Computed values

When In on Hf's site next to interstitial H in monoclinic HfO2 (P21/c) (charge +1, spin 1/2, about C1 symmetry, nucleus: O with 3 Hf at 2.09 to 2.14 Å and 1 O at 2.32 Å, 2.32 Å from the atom with the most spin) is calculated with r2SCAN on HSE06 geometries (remark: in a test radical the isotropic part was over 25% off the all-electron value), the ¹⁷O isotropic hyperfine coupling constant is -59.8 MHz and the anisotropic part b of the ¹⁷O hyperfine interaction (A∥ = a_iso + 2b) is -51.2 MHz.
When a defect pair of substitutional fluorine on the oxygen site and substitutional calcium on the aluminum site in corundum (alumina) (charge +2, spin 1, about C1 symmetry, nucleus: O with 4 Al at 1.88 to 2.15 Å and 1 O at 2.13 Å, with the most spin) is calculated with DFT-HSE06, the ¹⁷O isotropic hyperfine coupling constant is -29.1 MHz, the anisotropic part b of the ¹⁷O hyperfine interaction (A∥ = a_iso + 2b) is -39.8 MHz, the eQV_zz/h at the ¹⁷O nucleus is -8.35 MHz, the EFG asymmetry (V_xx − V_yy)/V_zz is 0.39, the Voronoi atomic spin population ρ is 0.483 electrons and the s contribution to the site's PAW-sphere spin magnetisation is 0.011 electrons.
When Ni on Ti's site in anatase TiO2 (I41/amd) (charge -2, spin 1, about D2d symmetry, nucleus: O with 2 Ti at 1.86 to 1.87 Å and 1 Ni at 2.09 Å, 2.09 Å from the atom with the most spin, mean of 2 alike) is calculated with DFT-HSE06, the ¹⁷O isotropic hyperfine coupling constant is -18.0 MHz, the anisotropic part b of the ¹⁷O hyperfine interaction (A∥ = a_iso + 2b) is -4.48 MHz, the eQV_zz/h at the ¹⁷O nucleus is 1.56 MHz, the EFG asymmetry (V_xx − V_yy)/V_zz is 0.16, the Voronoi atomic spin population ρ is 0.043 electrons and the s contribution to the site's PAW-sphere spin magnetisation is 0.004 electrons.
We ran PBEsol on HSE06 geometries on a defect pair of an oxygen vacancy and substitutional yttrium on the hafnium site in HZO (HfZrO4) (No. 7) (polar orthorhombic phase, Hf and Zr in alternate (001) planes, charge 0, spin 1/2, on the O site with 2 Hf and 1 Zr at a mean 2.11 Å, about C1 symmetry, nucleus: O with 2 Hf at 2.08 to 2.34 Å and 2 Zr at 2.17 to 2.22 Å, 2.22 Å from the atom with the most spin) and found that its ¹⁷O isotropic hyperfine coupling constant is -10.3 MHz, its anisotropic part b of the ¹⁷O hyperfine interaction (A∥ = a_iso + 2b) is -4.02 MHz and its Voronoi atomic spin population ρ is 0.067 electrons.